Computed values

AuCoS2 (P2/c) by HISS+SOC -> calculated largest energy gap near the Fermi level 0.869 eV, calculated HOMO-LUMO energy gap ΔEHL 0.869 eV
Ni5GeAs2(001) surface (Immm), 5.6 Å film by DFT (r2SCAN) -> average nearest-neighbor distance 2.410 angstrom, film thickness (nucleus to nucleus) 4.671 angstrom, shortest nearest-neighbor distance 2.335 angstrom
Zr2Ta3Ge4(010) surface (P21/c), 13.9 Å film by r²SCAN+SOC -> calculated band-gap energy 0.00 eV
LiBr, (11-20)-oriented slab, about 8 Å thick, with F for the outermost Br by MS2 -> calculated minimum direct energy gap 5.459 eV
Nb2V2CN3 (P3m1), neutral carbon vacancy (Vac_C), 32-atom cell by HISS+SOC -> density of states within about 0.4 eV of the Fermi energy 0.266 states/eV per atom
TiSiO4 (P21/c) by hybrid DFT (HSE06) -> calculated minimum direct energy gap 3.245 eV
Al4As3Sb (P3m1), neutral interstitial aluminum (Al_i), 64-atom cell, from the pure elements by MACE-MPA-0+D3(BJ) (machine-learned potential) -> ΔEf 1.74 eV
BaLaAs (Fmmm) by DFT (r2SCAN) -> B0 38 GPa
cinnabar-type HgSe by HSE06+D3 -> calculated largest energy gap near the Fermi level 1.607 eV, calculated HOMO-LUMO energy gap ΔEHL 1.607 eV [experimental value: HgSe (F-43m): band gap 0.0 eV (zero-gap material)]
KLi2SbSe4 (I-42m), bromine at the selenium position (BrSe), 1 in 16 by MS1 (remark: doubtful: it includes the strain energy of another functional's geometry) -> ΔE_sub -0.19 eV
SnGe5 (C2221) by PBEsol+D3(BJ) -> density of states within about 0.4 eV of the Fermi energy 0.063 states/eV per atom
RbLiPdF6(11-20) surface (P312), 10.5 Å film by BEEF-vdW (remark: doubtful: it includes the strain energy of another functional's geometry) -> surface energy per unit area 0.80 J m-2
Sc6As3PS2 (C2/m), neutral phosphorus-on-arsenic antisite defect (PAs) (site 1 of 2), 36-atom cell by DFT (r2SCAN) -> average outward displacement of the defect's nearest neighbors -0.047 angstrom, largest host-atom relaxation distance 0.058 angstrom
AsSBr (P21/m) by rVV10 -> harmonic mean of the directional hole effective masses 1.391 m_e, VRH shear modulus G 7.88 GPa, isotropic Young's modulus in the Voigt–Reuss–Hill (VRH) scheme 21.33 GPa, Poisson's ratio (Hill) 0.353
Zn3SSe2 (Cc) by Stillinger-Weber (force field) -> V/N 21.9 Å3/atom
ZrRhAs (F-43m), neutral Rh interstitial, 24-atom cell by DD-r²SCANH -> total magnetic moment per cell 1 Bohr magnetons, largest on-site spin moment 0.553 Bohr magnetons
Na3GaI4(100) surface (I4/mmm), 9.6 Å film by DFT (r2SCAN) -> calculated minimum direct energy gap 2.690 eV
InSiS3 (P-31m), aluminum at the silicon position (AlSi), 1 in 6 by CAM-B3LYP -> calculated largest energy gap near the Fermi level 3.586 eV, calculated HOMO-LUMO energy gap ΔEHL 3.586 eV, total magnetic moment per cell 1 Bohr magnetons, largest on-site spin moment 0.157 Bohr magnetons
VNiGa2 (P4/mmm), (110) surface, 7.7 Å film by DFT (LDA) -> calculated band-gap energy 0.00 eV
Cr3Si-type Nb3Al, silver at the aluminum position (AgAl), 1 in 8 by TM (remark: doubtful: it includes the strain energy of another functional's geometry) -> ΔE_sub 1.38 eV
NdFe4P12 (Im-3), neutral iron vacancy (VFe), 34-atom cell by PBEsol+DMFT -> maximum long-time d-shell magnetic moment in the paramagnetic phase 0.052 Bohr magnetons, max. d-shell μ_inst 1.559 Bohr magnetons
Mg2ZrPt3 (P4/mmm), neutral platinum vacancy (VPt) (next to 8 Mg and 4 Pt), 24-atom cell by DFT (PBEsol) -> density of states within about 0.4 eV of the Fermi energy 0.502 states/eV per atom
δ-MoN (P63mc), palladium at the molybdenum position (PdMo) (site 1 of 2), 1 in 16 by DFT (r2SCAN) (remark: doubtful: a reported test of magnetic order or of stability may not show what is said of it) -> ΔE_sub 3.19 eV
TiTaW14 (Cmmm), neutral W vacancy (site 5 of 6), 32-atom cell, from the pure elements by SevenNet-l3i5 (machine-learned potential) -> ΔEf 3.42 eV
Mg4Pd2GaAl(11-20) surface (P-6m2), 10.9 Å film by hybrid DFT (HSE06) -> calculated band-gap energy 0.00 eV
LiAuH2 (R-3m), (11-20) surface, 4.7 Å film by r²SCAN+D3(BJ)-ATM -> calculated band-gap energy 1.90 eV
orthorhombic InS (Pnnm) by GW (G0W0 from PBE) (remark: doubtful: the k-points may have missed a band edge, or a crossing of bands) -> calculated largest energy gap near the Fermi level 1.780 eV, calculated HOMO-LUMO energy gap ΔEHL 1.780 eV [experimental value: band gap 2.07 eV (β, orthorhombic, indirect)]
Ca3W2N6, (101)-oriented slab, about 8 Å thick (on the ordered crystal's own axes) by HISS (remark: doubtful: this k-mesh is coarse for a metal) -> IP 5.09 eV
LaRuIrB2(100) surface (I-4m2), 3.9 Å film by DFT (LDA) (remark: doubtful: it includes the strain energy of another functional's geometry) -> surface energy per unit area 2.22 J m-2
Zr3TiV6Ir2 (R3m) by DFT (r2SCAN) -> mass density 8.692 g/cm³, average nearest-neighbor distance 2.710 angstrom, a-axis lattice constant 5.137 angstrom, lattice parameter c 25.37 angstrom, average distance from Zr to its 16 nearest neighbors 3.058 angstrom, average distance from Ti to its 16 nearest neighbors 3.040 angstrom
Sr2IrCd2 (C2/m) by hybrid DFT (HSE06) -> calculated band-gap energy 0.00 eV
V2MoAu (P4/mmm), neutral vanadium-on-gold antisite defect, 32-atom cell by DFT (r2SCAN) -> average outward displacement of the defect's nearest neighbors -0.054 angstrom, largest host-atom relaxation distance 0.085 angstrom